Crystal, System, Theory, Remark, Nuclear quadrupole interaction constant C_Q(¹¹⁵In) [MHz]
amorphous phase of InGaZnO₄ (3 K/ps quench), "In atom (bonded to 6 O at 2.14 to 2.29 Å), pristine, quenched model 8", LAK on r2SCAN geometries, "such values missed their lab check, which had only other elements; a learned potential made the glass", 134